| Crystal | Space group | Case | Functional | Remark | Highest phonon wavenumber at q = 0 (without LO–TO splitting) [cm⁻¹] |
|---|---|---|---|---|---|
| ordered AlAs0.75Sb0.25 | Pmm2, No. 25 | -2.4% biaxial strain in the (100) plane | PET-MAD-S 1.6 (machine-learned potential) | without LO-TO splitting | 385 |